Relaxed structures from a DFT study of a Ga dangling bond (backed by two As and one O) near the interface of Al2O3 on cation-terminated In0.5Ga0.5As(001)

They can include metastable forms and reference structures, such as a clean host or a free molecule. Learned potentials proposed many of the starting structures, and made any amorphous part.

A reaction's end (Al58As48FGa28H2In28O98, net moment 1 μB), relaxed in r2SCAN:
263
Lattice="11.849 0 0 0 11.7451 0 0.4268 0.5867 31.418" pbc="T T T"
In 6.548 5.623 0.023
In 0.474 0.11 0.06
Ga 9.114 3.132 0.106
O 7.89 10.595 0.132
Ga 2.674 3.315 0.238
In 11.453 6.603 0.277
In 6.149 0.068 0.453
Ga 8.993 9.278 0.848
Ga 2.926 9.176 0.866
As 4.392 4.755 1.508
As 7.659 1.819 1.658
As 10.27 4.72 1.663
As 7.546 7.478 1.738
As 1.691 1.677 1.821
As 1.562 7.477 1.834
As 10.559 10.791 1.882
As 4.437 10.647 2.005
In 0.066 3.231 3.116
In 5.931 3.283 3.068
Ga 9.033 0.38 3.22
Ga 3.121 6.095 3.187
Ga 8.896 6.093 3.236
In 6.016 8.978 3.274
In 0.094 9.129 3.312
Ga 3.02 0.367 3.389
As 1.7 4.654 4.628
As 7.646 10.56 4.617
As 4.47 1.822 4.712
As 10.318 1.861 4.704
As 7.524 4.656 4.676
As 4.346 7.614 4.72
As 10.304 7.594 4.668
As 1.695 10.57 4.78
In 6.047 0.27 6.12
In 11.9 0.335 6.149
In 0.105 6.15 6.104
Ga 8.968 9.101 6.123
Ga 3.048 3.242 6.151
Ga 8.925 3.26 6.157
In 5.986 6.162 6.159
Ga 3.038 9.107 6.21
As 1.674 1.783 7.617
As 7.594 1.774 7.617
As 4.388 4.705 7.631
As 10.318 4.716 7.592
As 1.657 7.633 7.622
As 7.586 7.659 7.604
As 4.421 10.589 7.618
As 10.313 10.581 7.598
Ga 3.039 0.308 9.07
Ga 8.967 0.317 9.062
In 5.995 3.241 9.09
In 11.897 3.239 9.073
Ga 3.026 6.174 9.072
Ga 8.968 6.193 9.051
In 5.99 9.115 9.095
In 11.9 9.111 9.072
As 4.388 1.78 10.547
As 1.622 4.748 10.519
As 7.607 4.736 10.535
As 4.395 7.617 10.546
As 10.323 7.628 10.546
As 1.644 10.595 10.526
As 7.59 10.618 10.516
As 10.328 1.761 10.564
Ga 2.976 3.269 11.938
Ga 2.986 9.085 11.948
Ga 8.939 9.13 11.937
In 6.038 0.357 12.013
Ga 8.976 3.279 11.997
In 6.022 6.189 12.043
In 11.926 0.301 12.059
In 11.916 6.184 12.064
As 4.375 10.561 13.33
As 4.337 4.708 13.409
As 1.635 1.874 13.468
As 7.626 1.857 13.49
As 10.34 4.694 13.543
As 1.637 7.693 13.528
As 7.623 7.717 13.467
As 10.292 10.518 13.452
Ga 3.064 0.328 14.731
Ga 8.98 0.299 14.869
In 5.858 3.216 14.901
Ga 3.009 6.156 14.909
Ga 9.02 6.264 14.934
In 5.962 9.197 14.867
In 11.784 9.05 15.044
In 11.915 3.265 15.115
As 7.376 4.943 16.188
As 1.601 10.743 16.184
As 4.508 1.492 16.332
As 4.432 7.644 16.333
As 7.451 10.784 16.304
As 10.467 1.487 16.458
As 1.765 4.737 16.497
As 10.369 7.49 16.657
H 7.823 3.407 17.105
Ga 2.84 9.085 17.385
Ga 8.75 9.14 17.507
Ga 3.083 2.93 17.628
In 6.275 6.583 17.822
Ga 8.865 2.474 17.96
In 0.492 0.454 18.061
O 1.506 7.995 18.151
In 6.079 0.354 18.311
In 0.443 6.182 18.312
O 7.368 8.208 18.408
O 1.648 2.129 18.584
O 4.366 3.32 18.942
O 7.903 1.28 19.03
F 9.716 3.709 18.956
O 2.799 10.024 19.089
O 8.777 10.162 19.143
O 3.439 6.024 19.5
O 4.332 0.688 19.597
Al 1.364 8.959 19.601
O 5.734 10.245 19.697
O 0.796 4.633 19.766
Al 4.629 4.821 19.789
O 6.113 5.831 19.783
Al 7.247 9.316 19.795
O 11.522 9.335 19.859
O 11.678 11.765 19.971
Al 1.187 2.957 20.073
Al 10.219 10.641 20.152
Al 4.039 10.774 20.152
O 11.815 6.954 20.472
Al 4.406 2.228 20.584
Al 8.047 1.424 20.818
O 11.522 2.489 20.831
O 6.308 2.168 20.911
Al 3.15 6.799 20.989
O 2.301 8.299 20.95
O 2.642 2.917 21.092
O 9.621 0.472 21.171
Al 0.504 5.508 21.249
O 7.233 8.207 21.212
O 4.804 4.008 21.373
Al 6.248 6.7 21.364
Al 11.033 8.332 21.352
O 9.622 9.537 21.438
O 8.591 3.06 21.538
Al 11.46 0.847 21.669
O 3.217 10.597 21.805
Al 10.331 3.277 21.915
Al 6.757 3.66 21.917
O 2.174 5.652 21.989
O 4.599 6.917 21.988
O 7.376 11.884 21.967
O 4.335 1.168 22.177
O 11.004 4.896 22.229
O 1.29 0.904 22.403
Al 3.111 4.065 22.437
O 6.973 5.418 22.357
O 9.93 7.375 22.481
Al 8.53 8.539 22.515
O 0.374 9.031 22.537
Al 2.19 9.225 22.474
Al 6.01 1.06 22.633
Al 9.025 11.465 22.847
Al 2.906 12.079 22.837
O 10.906 11.428 23.077
O 11.042 2.297 23.238
O 6.543 2.674 23.372
Al 10.323 6.005 23.488
O 1.644 3.734 23.608
O 2.919 8.079 23.639
O 4.199 4.732 23.696
O 8.591 9.938 23.699
Al 1.084 2.047 23.798
Al 3.844 6.539 23.8
O 7.633 7.665 23.842
Al 11.85 10.201 23.839
O 8.861 1.15 23.972
Al 7.322 5.961 24.043
O 1.835 10.314 24.078
O 8.993 5.154 24.242
O 2.838 1.271 24.369
O 11.791 6.341 24.444
O 6.19 12.188 24.398
Al 7.354 1.761 24.622
Al 1.221 5.088 24.734
O 5.309 6.781 24.745
Al 10.35 1.657 24.897
Al 8.203 8.91 25.117
Al 2.441 8.957 25.104
O 12.128 1.445 25.241
Al 5.075 4.645 25.247
O 6.839 4.766 25.252
O 2.67 5.919 25.257
O 11.056 9.527 25.252
O 6.381 9.52 25.401
O 9.499 7.54 25.567
Al 8.573 4.12 25.715
Al 11.436 7.746 25.713
O 10.269 3.336 25.783
Al 3.73 1.447 25.894
Al 5.426 8.132 25.901
Al 6.104 11.198 25.868
O 4.662 3.014 25.971
O 7.857 2.504 26.088
O 1.28 8.29 26.218
O 3.762 8.736 26.228
O 1.068 4.285 26.315
O 9.784 12.221 26.279
O 4.6 11.783 26.557
O 8.618 9.677 26.709
Al 10.314 10.484 26.707
Al 0.771 1.032 26.849
O 4.568 5.345 26.916
Al 2.653 5.088 27.026
O 2.426 1.476 27.131
Al 11.449 3.647 27.092
O 11.171 6.545 27.06
Al 9.407 6.628 27.069
O 6.601 7.45 27.091
O 12.13 11.156 27.066
O 6.976 12.029 27.212
O 8.76 5.015 27.263
Al 8.491 1.249 27.371
Al 2.628 8.078 27.608
Al 4.892 3.647 27.741
O 11.578 2.053 27.876
O 1.948 6.433 27.991
Al 7.653 8.813 28.047
Al 5.629 6.313 28.14
O 3.137 3.795 28.216
O 10.845 9.436 28.221
O 4.191 7.541 28.422
O 6.079 9.691 28.449
Al 5.437 12.087 28.36
O 4.944 2.075 28.475
O 6.304 4.592 28.483
Al 12.138 6.187 28.458
O 8.89 7.441 28.479
O 8.849 2.638 28.552
Al 12.233 10.404 28.629
Al 8.048 4.193 28.728
O 11.77 4.478 28.69
O 1.981 9.508 28.696
Al 3.109 1.942 28.765
O 9.256 12.022 28.821
Al 10.563 1.409 29.228
O 3.734 11.89 29.156
Al 5.213 8.55 29.442
Al 10.015 8.458 29.47
O 8.455 9.478 29.535
O 11.457 7.17 29.686
O 11.764 11.765 29.722
O 6.211 7.101 29.752
Al 3.042 10.461 29.769
Al 8.09 11.139 29.791
O 6.537 12.011 29.833
O 1.745 2.124 29.923
Al 0.656 3.524 30.024
O 8.35 4.736 30.438
O 10.911 2.667 30.579
O 4.197 9.37 30.595
H 4.147 3.255 30.693
O 1.502 4.652 31.062
O 10.482 8.807 31.187
O 2.148 10.772 31.25

A reaction's end (Al58As48FGa28H2In28O98, net moment 1 μB), relaxed in r2SCAN:
263
Lattice="11.849 0 0 0 11.7451 0 0.4268 0.5867 31.418" pbc="T T T"
In 6.54 5.644 0.027
In 0.481 0.111 0.082
Ga 9.104 3.14 0.105
O 7.888 10.602 0.145
Ga 2.685 3.318 0.252
In 11.437 6.622 0.287
In 6.144 0.075 0.463
Ga 2.928 9.177 0.871
Ga 8.989 9.287 0.868
As 4.397 4.762 1.513
As 7.658 1.827 1.661
As 10.266 4.723 1.662
As 1.695 1.684 1.833
As 1.559 7.483 1.838
As 7.543 7.485 1.751
As 10.562 10.796 1.893
As 4.435 10.648 2.012
In 0.066 3.241 3.124
In 5.938 3.293 3.079
Ga 9.036 0.391 3.228
Ga 3.122 6.102 3.192
Ga 8.897 6.094 3.245
In 6.017 8.986 3.29
In 0.101 9.137 3.326
Ga 3.022 0.37 3.401
As 1.705 4.661 4.631
As 7.652 10.57 4.62
As 4.475 1.826 4.714
As 10.323 1.868 4.713
As 7.532 4.657 4.692
As 4.347 7.618 4.73
As 10.307 7.598 4.669
As 1.7 10.577 4.796
In 6.052 0.277 6.127
In 0.11 6.158 6.108
Ga 8.973 9.105 6.125
In 11.904 0.344 6.165
Ga 3.055 3.248 6.155
Ga 8.937 3.261 6.181
In 5.991 6.168 6.172
Ga 3.044 9.112 6.227
As 1.683 1.796 7.622
As 7.599 1.767 7.631
As 4.394 4.707 7.636
As 10.338 4.725 7.605
As 1.656 7.637 7.632
As 7.594 7.67 7.609
As 4.434 10.594 7.628
As 10.316 10.579 7.603
Ga 3.049 0.318 9.075
Ga 8.968 0.301 9.08
In 6.007 3.248 9.1
In 11.924 3.256 9.094
Ga 3.03 6.177 9.077
Ga 8.978 6.203 9.056
In 5.999 9.117 9.111
In 11.904 9.121 9.088
As 10.326 1.773 10.546
As 7.616 4.753 10.533
As 4.395 7.619 10.546
As 1.656 10.607 10.528
As 4.401 1.785 10.557
As 1.659 4.752 10.556
As 10.331 7.634 10.566
As 7.604 10.592 10.557
Ga 2.99 9.087 11.95
In 11.929 0.328 12.033
In 6.04 0.353 12.022
Ga 3.034 3.284 11.986
Ga 8.983 3.286 11.986
In 6.019 6.193 12.042
Ga 8.948 9.097 12.003
In 11.931 6.195 12.079
As 4.377 10.556 13.339
As 10.301 10.567 13.449
As 1.638 1.889 13.457
As 7.617 1.884 13.475
As 4.414 4.706 13.488
As 10.354 4.684 13.537
As 1.665 7.69 13.546
As 7.612 7.652 13.533
Ga 3.07 0.355 14.71
Ga 8.973 0.352 14.854
Ga 3.031 6.146 14.95
In 5.972 9.203 14.881
In 5.956 3.24 15.017
Ga 8.988 6.138 14.996
In 11.804 9.091 14.997
In 11.967 3.31 15.11
As 1.624 10.76 16.17
As 4.469 1.53 16.332
As 7.418 10.871 16.285
As 4.496 7.614 16.369
As 10.404 1.62 16.457
As 7.648 4.62 16.529
As 1.75 4.787 16.574
As 10.274 7.606 16.563
Ga 2.919 9.134 17.386
Ga 8.688 9.231 17.461
Ga 3.052 2.948 17.643
In 6.399 6.508 17.802
Ga 8.87 2.853 17.889
In 0.42 0.479 17.996
O 1.54 8.098 18.122
In 0.273 6.439 18.159
In 6.085 0.477 18.287
O 7.373 8.221 18.39
O 1.633 2.093 18.622
O 7.932 1.611 18.943
F 9.961 3.919 18.945
O 4.349 3.326 18.957
O 2.835 10.08 19.091
O 8.742 10.22 19.124
H 11.499 4.242 19.475
O 3.352 5.981 19.51
O 4.342 0.722 19.621
Al 1.395 9.052 19.575
O 5.735 10.256 19.724
O 0.568 4.462 19.796
Al 4.599 4.838 19.787
O 6.07 5.856 19.791
Al 7.23 9.325 19.781
O 11.527 9.319 19.835
O 11.688 11.746 19.95
Al 10.207 10.627 20.118
Al 1.195 2.783 20.166
Al 4.072 10.806 20.161
O 11.78 6.914 20.452
Al 4.421 2.253 20.586
Al 8.059 1.49 20.757
O 6.31 2.207 20.905
O 11.475 2.445 20.88
O 2.273 8.322 20.933
Al 3.101 6.808 20.974
O 9.607 0.472 21.131
O 2.639 2.926 21.116
O 7.217 8.21 21.204
Al 0.454 5.507 21.274
Al 11.033 8.322 21.328
O 4.782 4.026 21.382
Al 6.212 6.721 21.365
O 9.615 9.514 21.392
O 8.596 3.093 21.536
Al 11.441 0.788 21.648
O 3.212 10.616 21.81
Al 6.741 3.691 21.924
O 2.12 5.625 21.939
O 7.38 11.934 21.927
Al 10.312 3.259 21.999
O 4.551 6.919 21.98
O 4.336 1.198 22.187
O 10.975 4.889 22.255
O 1.277 0.925 22.386
Al 3.104 4.08 22.45
O 6.944 5.444 22.365
O 9.93 7.378 22.477
Al 8.525 8.541 22.493
O 0.36 9.032 22.523
Al 2.178 9.241 22.467
Al 6.017 1.084 22.62
Al 9 11.492 22.821
Al 2.903 12.101 22.83
O 10.892 11.42 23.041
O 11.04 2.322 23.308
O 6.545 2.694 23.371
Al 10.295 6.024 23.513
O 1.638 3.74 23.615
O 2.895 8.086 23.631
O 4.186 4.755 23.704
O 8.585 9.954 23.665
Al 1.063 2.051 23.814
Al 3.844 6.564 23.814
O 7.64 7.68 23.836
Al 11.828 10.196 23.828
O 8.868 1.16 23.968
Al 7.282 5.988 24.057
O 1.809 10.318 24.071
O 8.964 5.162 24.249
O 2.817 1.276 24.369
O 11.78 6.345 24.449
O 6.202 12.196 24.382
Al 7.358 1.771 24.614
Al 1.21 5.095 24.745
O 5.322 6.818 24.727
Al 10.338 1.673 24.937
Al 8.204 8.931 25.098
Al 2.422 8.967 25.1
O 11.042 9.539 25.25
O 12.12 1.433 25.259
Al 5.059 4.626 25.252
O 6.815 4.776 25.259
O 2.657 5.936 25.256
O 6.382 9.538 25.391
O 9.501 7.545 25.558
Al 8.554 4.134 25.728
Al 11.427 7.754 25.719
O 10.259 3.353 25.811
Al 3.714 1.445 25.896
Al 5.423 8.158 25.9
Al 6.104 11.216 25.861
O 4.646 3.009 25.972
O 7.852 2.512 26.079
O 1.267 8.301 26.22
O 3.751 8.744 26.216
O 1.064 4.289 26.323
O 9.77 12.232 26.293
O 4.595 11.786 26.543
O 8.614 9.687 26.697
Al 10.307 10.494 26.712
Al 0.766 1.032 26.866
O 4.555 5.348 26.905
Al 2.645 5.096 27.035
O 2.42 1.478 27.138
Al 11.446 3.655 27.112
Al 9.396 6.641 27.07
O 11.162 6.551 27.066
O 6.592 7.463 27.085
O 12.12 11.157 27.077
O 6.97 12.04 27.213
O 8.733 5.037 27.268
Al 8.478 1.27 27.388
Al 2.62 8.085 27.605
Al 4.881 3.65 27.748
O 11.57 2.056 27.886
O 1.938 6.443 27.993
Al 7.642 8.831 28.039
Al 5.619 6.325 28.134
O 3.131 3.8 28.22
O 10.833 9.442 28.222
O 4.184 7.55 28.411
O 6.059 9.705 28.431
Al 5.437 12.083 28.364
O 4.939 2.075 28.472
O 6.281 4.607 28.487
Al 12.129 6.198 28.469
O 8.878 7.46 28.475
O 8.803 2.659 28.552
Al 12.227 10.399 28.636
Al 8.025 4.214 28.737
O 11.772 4.486 28.703
O 1.976 9.51 28.698
Al 3.107 1.942 28.773
O 9.256 12.043 28.837
O 3.731 11.888 29.152
Al 10.588 1.392 29.251
Al 5.206 8.56 29.435
Al 9.998 8.47 29.474
O 8.44 9.497 29.525
O 6.206 7.115 29.745
O 11.445 7.183 29.691
O 11.771 11.757 29.734
Al 3.037 10.463 29.773
Al 8.092 11.155 29.807
O 6.533 12.013 29.84
O 1.738 2.121 29.924
Al 0.658 3.528 30.038
O 8.34 4.756 30.442
O 10.908 2.67 30.58
O 4.193 9.372 30.593
H 4.144 3.244 30.698
O 1.512 4.651 31.071
O 10.466 8.821 31.188
O 2.149 10.774 31.254

A reaction's end (Al58As48FGa28H2In28O98, net moment 1 μB), relaxed in r2SCAN:
263
Lattice="11.849 0 0 0 11.7451 0 0.4268 0.5867 31.418" pbc="T T T"
In 6.549 5.623 0.025
In 0.466 0.11 0.066
Ga 9.111 3.135 0.108
O 7.901 10.606 0.135
Ga 2.676 3.313 0.241
In 11.451 6.605 0.277
In 6.151 0.067 0.461
Ga 2.921 9.171 0.868
Ga 8.995 9.28 0.852
As 4.401 4.744 1.503
As 7.666 1.815 1.658
As 10.277 4.712 1.659
As 7.553 7.472 1.738
As 1.699 1.667 1.818
As 1.566 7.464 1.83
As 10.567 10.782 1.887
As 4.443 10.631 2.004
In 0.072 3.218 3.114
In 5.94 3.275 3.068
Ga 9.039 0.368 3.219
Ga 3.129 6.079 3.18
Ga 8.903 6.079 3.233
In 6.021 8.963 3.276
In 0.103 9.116 3.311
Ga 3.027 0.352 3.386
As 1.718 4.632 4.619
As 7.66 10.539 4.611
As 4.486 1.8 4.703
As 10.332 1.838 4.7
As 7.542 4.634 4.676
As 4.358 7.587 4.716
As 10.318 7.572 4.66
As 1.711 10.549 4.778
In 6.061 0.246 6.113
In 11.912 0.309 6.147
Ga 3.063 3.214 6.141
In 0.123 6.126 6.09
Ga 8.982 9.073 6.113
Ga 8.944 3.231 6.159
In 6 6.135 6.157
Ga 3.052 9.078 6.205
As 7.614 1.733 7.614
As 1.696 1.752 7.606
As 4.41 4.665 7.623
As 10.357 4.683 7.58
As 1.671 7.599 7.615
As 7.609 7.629 7.594
As 10.331 10.541 7.591
As 4.446 10.552 7.607
Ga 9.001 6.156 9.026
Ga 3.062 0.27 9.052
Ga 8.98 0.263 9.061
In 6.01 3.193 9.085
In 11.935 3.212 9.071
Ga 3.042 6.132 9.055
In 6.018 9.084 9.085
In 11.908 9.066 9.071
As 4.411 1.722 10.544
As 10.353 1.722 10.536
As 1.673 4.702 10.533
As 7.649 4.691 10.498
As 4.42 7.571 10.518
As 1.668 10.551 10.506
As 7.619 10.555 10.537
As 10.337 7.578 10.553
Ga 3.016 9.039 11.916
In 6.059 0.302 12.01
In 11.946 0.261 12.024
Ga 3.036 3.223 11.956
Ga 8.994 3.222 11.97
In 6.07 6.148 11.986
Ga 8.95 9.047 11.979
In 11.941 6.133 12.051
As 4.4 10.489 13.323
As 4.484 4.634 13.406
As 10.306 10.5 13.444
As 1.661 1.815 13.46
As 7.645 1.814 13.472
As 10.357 4.631 13.523
As 1.698 7.625 13.501
As 7.606 7.616 13.525
Ga 3.075 11.991 14.714
Ga 3.181 6.142 14.83
Ga 8.999 0.291 14.876
In 5.945 9.13 14.907
In 11.905 9.089 14.949
In 5.976 3.178 14.994
Ga 8.899 6.022 14.953
In 11.829 3.1 15.077
As 1.972 4.48 16.217
As 1.625 10.724 16.229
As 4.563 1.379 16.304
As 7.399 10.82 16.279
As 4.446 7.586 16.438
As 10.186 7.666 16.4
As 7.624 4.549 16.533
As 10.387 1.481 16.57
H 10.843 6.898 17.518
Ga 2.82 9.086 17.505
Ga 8.667 9.241 17.52
Ga 3.154 2.756 17.618
In 6.431 6.487 17.787
Ga 8.79 2.752 17.903
In 0.499 0.414 18.147
O 1.483 7.879 18.178
In 6.072 0.372 18.337
In 1.647 5.834 18.287
O 7.375 8.205 18.429
O 1.651 2.145 18.608
O 7.844 1.492 18.959
O 4.341 3.348 18.952
F 9.68 3.816 19.045
O 2.683 10.013 19.129
O 8.688 10.231 19.18
O 4.288 0.71 19.617
O 3.389 6.028 19.558
Al 1.127 8.649 19.72
O 5.66 10.244 19.683
O 0.837 4.676 19.818
Al 4.652 4.827 19.809
O 6.072 5.887 19.804
Al 7.178 9.335 19.798
O 11.343 9.317 19.805
Al 1.196 2.971 20.105
Al 3.95 10.779 20.136
O 11.692 11.74 20.065
Al 10.163 10.7 20.161
Al 4.393 2.244 20.612
O 12.024 7.173 20.647
Al 8.035 1.497 20.775
O 11.515 2.528 20.824
O 6.29 2.218 20.918
O 2.389 8.356 20.97
O 9.599 0.55 21.145
O 2.643 2.94 21.121
Al 3.174 6.846 21.096
O 7.215 8.251 21.23
Al 0.511 5.606 21.266
O 4.787 4.052 21.395
Al 6.26 6.731 21.388
Al 10.975 8.441 21.421
O 8.573 3.116 21.543
O 9.576 9.671 21.52
Al 11.443 0.89 21.689
O 3.213 10.659 21.831
Al 10.32 3.334 21.897
Al 6.765 3.693 21.941
O 7.361 11.923 21.923
O 2.191 5.677 22.026
O 4.627 6.935 22.032
O 4.332 1.226 22.204
O 10.978 4.976 22.182
O 1.275 0.95 22.424
O 6.979 5.449 22.375
Al 3.109 4.087 22.472
O 9.891 7.446 22.481
Al 8.48 8.611 22.548
O 0.373 9.174 22.509
Al 2.196 9.292 22.481
Al 6.011 1.089 22.632
Al 9.001 11.488 22.822
Al 2.901 12.136 22.849
O 10.875 11.505 23.11
O 11.03 2.363 23.233
O 6.531 2.704 23.385
Al 10.301 6.06 23.478
O 1.626 3.777 23.621
O 2.901 8.111 23.646
O 4.192 4.754 23.734
O 8.539 9.995 23.739
Al 1.07 2.093 23.811
Al 3.824 6.563 23.867
O 7.615 7.702 23.86
Al 11.854 10.292 23.861
O 8.84 1.186 23.95
Al 7.306 6 24.066
O 1.836 10.36 24.109
O 8.989 5.198 24.246
O 6.188 0.46 24.391
O 2.826 1.323 24.381
O 11.776 6.385 24.428
Al 7.344 1.783 24.628
Al 1.198 5.128 24.747
O 5.307 6.814 24.77
Al 10.333 1.671 24.876
Al 8.181 8.945 25.143
Al 2.426 8.991 25.117
O 12.111 1.459 25.235
O 11.046 9.563 25.243
Al 5.086 4.634 25.265
O 6.841 4.787 25.261
O 2.647 5.959 25.273
O 6.366 9.542 25.424
O 9.49 7.575 25.574
Al 8.576 4.14 25.714
Al 11.422 7.785 25.718
O 10.264 3.355 25.776
Al 3.72 1.463 25.906
Al 5.415 8.159 25.933
Al 6.094 11.224 25.867
O 4.673 3.013 25.986
O 7.853 2.527 26.09
O 1.265 8.316 26.226
O 3.747 8.758 26.237
O 9.767 0.495 26.264
O 1.057 4.308 26.319
O 4.588 11.796 26.556
O 8.608 9.701 26.73
Al 10.3 10.509 26.712
Al 0.758 1.05 26.846
O 4.561 5.348 26.917
Al 2.646 5.102 27.038
O 2.414 1.489 27.137
Al 11.436 3.662 27.094
Al 9.401 6.647 27.07
O 11.166 6.561 27.051
O 6.605 7.462 27.099
O 12.116 11.174 27.066
O 6.964 12.053 27.21
O 8.761 5.031 27.265
Al 8.485 1.266 27.368
Al 2.618 8.092 27.613
Al 4.885 3.653 27.756
O 11.566 2.066 27.871
O 1.94 6.448 27.997
Al 5.63 6.32 28.142
Al 7.65 8.824 28.063
O 3.129 3.804 28.219
O 10.841 9.445 28.216
O 4.19 7.55 28.411
Al 5.434 12.096 28.369
O 4.934 2.082 28.487
O 8.845 2.648 28.549
O 6.302 4.6 28.482
Al 12.128 6.199 28.455
O 8.887 7.453 28.485
O 6.073 9.698 28.455
Al 12.226 10.415 28.627
Al 8.049 4.204 28.729
O 11.763 4.489 28.691
O 1.973 9.52 28.696
Al 3.1 1.946 28.774
O 9.255 12.029 28.809
Al 10.56 1.417 29.228
O 3.729 11.894 29.158
Al 5.207 8.554 29.445
Al 10.015 8.469 29.473
O 8.454 9.489 29.545
O 11.452 7.179 29.684
O 11.757 11.773 29.721
O 6.205 7.105 29.754
Al 3.035 10.467 29.773
Al 8.096 11.151 29.796
O 6.54 12.018 29.836
O 1.732 2.127 29.921
Al 0.65 3.532 30.027
O 8.352 4.742 30.435
O 10.906 2.673 30.576
O 4.186 9.369 30.593
H 4.136 3.247 30.684
O 1.504 4.654 31.063
O 10.486 8.815 31.187
O 2.143 10.773 31.254
